Computed values

r2SCAN+U+rVV10 gives MoO(OH)3 [No. 1] a maximum atomic magnetic moment μ_max of 0.44 μB, a magnetic polarization J of 0.15 T and an energy advantage of parallel spin alignment over the best alternative arrangement of 1 meV per magnetic atom.
r2SCAN gives La3FeGe5 [No. 12] a maximum atomic magnetic moment μ_max of 2.71 μB, a magnetic polarization J of 0.14 T, a magnitude of the spin polarization at the Fermi level of 15 % and an energy advantage of parallel spin alignment over the best alternative arrangement of 6 meV per magnetic atom.